DFT results

- WSSe (space group P-6m2, No. 187): GLLB-SC directional harmonic mean hole mass ⟨1/mh*⟩⁻¹ 0.778 m_e
- 1T-HfSe2, +3% strain along the [0001] axis, no transverse cell relaxation: rev-vdW-DF2 directional harmonic mean hole mass ⟨1/mh*⟩⁻¹ 0.244 m_e, strain energy Es 2.152 meV atom⁻¹, σ (uniaxial, tension positive) 0.919 GPa
- MoWN4 (space group P-6m2), +3% biaxial strain in the (11-20) plane: r2SCAN meta-GGA directional harmonic mean hole mass ⟨1/mh*⟩⁻¹ 0.438 m_e, strain energy Es 43.85 meV atom⁻¹, mean in-plane stress σ∥ (positive = tensile) 23.75 GPa
- Ga3InO6 (space group Cm, No. 8): TPSS (remark: doubtful) directional harmonic mean hole mass ⟨1/mh*⟩⁻¹ 1.536 m_e
- ZnHF (space group Pmn21, No. 31): DFT (PBEsol) directional harmonic mean hole mass ⟨1/mh*⟩⁻¹ 0.538 m_e, median energy of optical transitions 5.559 eV
- NaBaHgBi (space group F-43m), +1% biaxial strain in the (111) plane: LMBJ directional harmonic mean hole mass ⟨1/mh*⟩⁻¹ 0.651 m_e
- ZnSnSSe (space group P63mc), +0.5% biaxial strain in the (0001) plane: MS-PBEl directional harmonic mean hole mass ⟨1/mh*⟩⁻¹ 0.628 m_e
- Zr3PbBa2O9 (space group C2, No. 5): DFT-LDA directional harmonic mean hole mass ⟨1/mh*⟩⁻¹ 1.380 m_e